Calculated properties

| Formula | Case | Method | Remark | Result |
|---|---|---|---|---|
| As substituting for Ga near the interface of HfO2 on GaAs(110) | depth 1.1 Å into GaAs from interface 2 (bottom GaAs(110)/HfO2 interface), bonded to 3 As and 1 O | DFT-HSE06 | one site in one model; this method missed its lab check | transition level above valence band of GaAs (+2/0) 0.07 eV; transition level below conduction band of GaAs (+2/0) 1.18 eV; transition level above valence band of amorphous HfO2 (+2/0) 3.18 eV; transition level below conduction band of amorphous HfO2 (+2/0) 2.37 eV |
| •As≡Ga2Al dangling bond with an added F, near the Al2O3/GaAs(001) interface with As termination | depth 1.0 Å in GaAs from interface 2, between its lower As-terminated (001) face and Al2O3 | DFT-HSE06 | one site in one model; a lower structure may be missing; the passivant also bonds to other atoms; the passivant doesn't stay bonded at the defect; includes a wider rearrangement of the stack; the defect moves or rebonds away from this site; this method missed its lab check | transition level above valence band of GaAs (0/-1) 0.02 eV |
| an As vacancy near the interface of pseudomorphic Al0.25Ga0.75As on GaAs(001) | 6.4 Å into the GaAs from interface 1, at a site bonded to 4 Ga | DFT-r2SCAN | one site in one model; a metastable level in HSE06; the same calculation in HSE06 missed its lab check | transition level above valence band of GaAs (+1/0) 0.48 eV; transition level above valence band of GaAs (0/-1) 0.42 eV |
| interstitial hydrogen close to the interface between pseudomorphic In0.5Ga0.5P and GaAs(001) | 7.1 Å from interface 1 on the GaAs side, q = +1: bonded to 1 As and 1 Ga, q = -1: bonded to 1 Ga | DFT-HSE06 | one site in one model; a metastable level; this method missed its lab check | transition level above valence band of GaAs (+1/0) 1.23 eV; transition level below conduction band of GaAs (+1/0) 0.01 eV; transition level above valence band of In0.5Ga0.5P (+1/0) 1.59 eV; transition level below conduction band of In0.5Ga0.5P (+1/0) 0.17 eV; transition level above valence band of GaAs (0/-1) 0.38 eV; transition level below conduction band of GaAs (0/-1) 0.87 eV |